DFT results

K3Au3BiSb (space group R3m) by r²SCAN → net magnetization 0.00 μ_B/atom